First-principles data

With LDA on r²SCAN+rVV10 geometries, we obtain for a free-standing (112) film of 8 cation layers cut from tetragonal (P42/nmc) HfO2 (indexed on a 3.6 × 3.6 × 5.2 Å cell, 1×2 cell, bare) (remark: not checked against measurements; it may have no barrier to the lower form; only metastable) a surface energy per unit area (mean of both faces) of 1.93 J/m2, an energy measured from that of the bulk P21/c monoclinic structure of 662.4 meV per cation and an abs(E_vac(top face) − E_vac(bottom face)) of 0.00 eV. With HSE06 on r²SCAN+rVV10 geometries, we obtain for a free-standing (010) film of 6 cation layers cut from monoclinic (P21/c) Hf0.5Zr0.5O2 (Hf and Zr in alternate planes, with 4 H2O taken up on each face per 27 Å² cell) (remark: the same calculation in r2SCAN+rVV10 missed its lab check) a surface energy per unit area (mean of both faces, relative to the crystal and free H2O at 0 K) of -0.76 J/m2 and a mean H2O uptake energy per molecule, relative to the adsorbate-free film (negative if downhill) of -0.876 eV. With r²SCAN+rVV10, we obtain for an unsupported (111) nanosheet comprising 5 cationic layers of m-ZrO2 (P21/c) (each surface carrying 1 added HCl per 49 Å²) (remark: not checked against measurements) a surface energy per unit area (mean of both faces, relative to the crystal and free HCl at 0 K) of 0.91 J/m2, an energy with respect to the bulk monoclinic (P21/c) phase and isolated HCl at 0 K of 280.7 meV per cation and a mean HCl uptake energy per molecule, relative to the adsorbate-free film (negative if downhill) of -2.017 eV. Calculations on the (10-10) face of tantalum disilicide (TaSi2) (No. 181) (outer planes as cut: Si2/Si/Ta2/Si at depths of 0.0/0.7/1.4/2.2 Å) with RPBE//rev-vdW-DF2 (remark: not checked against measurements) yield a surface energy per unit area (at mid-range chemical potentials) of 1.84 J/m2. Calculations on the (010) face of scandium monosilicide (ScSi) (No. 63) (outer planes as cut: Si/Sc/Sc/Si at depths of 0.0/0.6/2.8/3.3 Å, axes: 4.0 × 9.9 × 3.7 Å) with optB88-vdW//rev-vdW-DF2 (remark: not checked against measurements) yield a surface energy per unit area of 1.68 J/m2. Calculations on an isolated TiO2(100) slab of 8 cation layers cleaved from bulk anatase (I41/amd) ((2×1) cell, 7 H2O(ads)/72 Å² on each side) with r²SCAN+rVV10 (remark: this method missed its lab check) yield a surface energy per unit area (mean of both faces, relative to the crystal and free H2O at 0 K) of -0.56 J/m2 and a mean H2O uptake energy per molecule, relative to the adsorbate-free film (negative if downhill) of -0.978 eV. With r²SCAN+rVV10 on rescaled PBEsol geometries, we obtain for the (01-16) face of elemental ruthenium (Ru) (No. 194) (unreconstructed (0001) vicinal) (remark: not checked against measurements) a surface energy per unit area of 3.55 J/m2. Calculations on the (110) surface of NbAl3 (I4/mmm) (outer planes as cut: Al2/AlNb/Al2/AlNb at depths of 0.0/1.4/2.7/4.1 Å, axes: 3.8 × 3.8 × 8.6 Å) with r²SCAN+rVV10//rev-vdW-DF2 (remark: not checked against measurements) yield a surface energy per unit area (at mid-range chemical potentials) of 1.68 J/m2.